DFT results

silicon (Si) (space group Fd-3m, no. 227), ordered Sn-for-Si substitution (1 per 8 Si sites), neutral Si₇Sn supercell, space group P-43m, (111)[11-2] shear, all other stress components relaxed; r²SCAN; strain energy at 21% shear strain: 120.6 meV per atom; strain energy at 24.5% shear strain: 154.4 meV per atom; strain energy at 28% shear strain: 190.0 meV per atom; strain energy at 31.5% shear strain: 226.6 meV per atom; strain energy at 35% shear strain: 262.4 meV per atom
Ga2O3 (space group C2/m), β-gallia-type structure, axes b < c < a, β = 104°, in tension along [010], other stresses relaxed; r²SCAN; strain energy at 1% tensile strain: 0.8 meV per atom; strain energy at 2.5% tensile strain: 5.3 meV per atom; strain energy at 5% tensile strain: 20.4 meV per atom; strain energy at 7.5% tensile strain: 43.2 meV per atom
aluminum nitride (AlN) (space group P6₃mc, no. 186), ordered Sc-for-Al substitution (1 per 8 Al sites), wurtzite phase, neutral Al₇ScN₈ cell with P3m1 symmetry, sheared on the (10-10) plane in the [-12-10] direction, all other stresses relaxed to zero; r²SCAN; strain energy at 1.4% shear strain: 0.7 meV per atom; strain energy at 3.5% shear strain: 4.5 meV per atom; strain energy at 7% shear strain: 17.7 meV per atom; strain energy at 10.5% shear strain: 38.5 meV per atom; strain energy at 14% shear strain: 65.4 meV per atom; strain energy at 17.5% shear strain: 96.3 meV per atom
gallium nitride (GaN) (space group P6₃mc, no. 186), wurtzite, uniaxial tension along [0001], all other stress components relaxed; r²SCAN; strain energy at 13.4% tensile strain: 193.6 meV per atom; strain energy at 15% tensile strain: 232.8 meV per atom; strain energy at 17.5% tensile strain: 287.1 meV per atom
titanium nitride (TiN) (space group Fm-3m, no. 225), under (001)[100] shear, all other stress components relaxed; r²SCAN; strain energy at 21% shear strain: 224.2 meV per atom; strain energy at 24.5% shear strain: 298.7 meV per atom; strain energy at 28% shear strain: 379.0 meV per atom; strain energy at 31.5% shear strain: 461.4 meV per atom; strain energy at 35% shear strain: 538.7 meV per atom
NiAl (space group Pm-3m), in shear on (123) along [-1-11], other stresses relaxed; r²SCAN; strain energy at 1.4% shear strain: 0.4 meV per atom; strain energy at 3.5% shear strain: 2.2 meV per atom; strain energy at 7% shear strain: 8.2 meV per atom; strain energy at 10.5% shear strain: 17.4 meV per atom; strain energy at 14% shear strain: 29.0 meV per atom; strain energy at 17.5% shear strain: 42.2 meV per atom
indium phosphide (InP) (space group F-43m, no. 216), under uniaxial tension along [221], all other stress components relaxed; r²SCAN; strain energy at 1% tensile strain: 0.8 meV per atom; strain energy at 2.5% tensile strain: 5.1 meV per atom; strain energy at 5% tensile strain: 19.6 meV per atom; strain energy at 7.5% tensile strain: 42.4 meV per atom; strain energy at 10% tensile strain: 72.4 meV per atom; strain energy at 12.5% tensile strain: 108.1 meV per atom
silicon carbide (SiC) (space group P6₃mc, no. 186), 4H, equibiaxial tensile strain in the (11-20) plane, out-of-plane stress relaxed; r²SCAN; strain energy at 0.8% biaxial strain: 2.3 meV per atom; strain energy at 2% biaxial strain: 14.4 meV per atom; strain energy at 4% biaxial strain: 55.8 meV per atom; strain energy at 6% biaxial strain: 121.2 meV per atom; strain energy at 8% biaxial strain: 207.3 meV per atom; strain energy at 10% biaxial strain: 310.7 meV per atom
tantalum (Ta) (space group Im-3m, no. 229), uniaxial strain ε_zz, z ⊥ (110), ε_xx = ε_yy = ε_xy = 0; r²SCAN (remark: past the first instability in r2SCAN); strain energy at 9% tensile strain: 114.2 meV per atom; strain energy at 12% tensile strain: 190.2 meV per atom; strain energy at 15% tensile strain: 278.6 meV per atom; strain energy at 18% tensile strain: 377.3 meV per atom; strain energy at 21% tensile strain: 484.5 meV per atom; strain energy at 24% tensile strain: 598.6 meV per atom
MoSi2 (space group I4/mmm), C11b structure, in uniaxial strain normal to (100), lateral lattice held; r²SCAN; strain energy at 1.2% tensile strain: 2.5 meV per atom; strain energy at 3% tensile strain: 14.9 meV per atom; strain energy at 6% tensile strain: 56.6 meV per atom; strain energy at 9% tensile strain: 120.4 meV per atom; strain energy at 12% tensile strain: 201.9 meV per atom; strain energy at 15% tensile strain: 297.6 meV per atom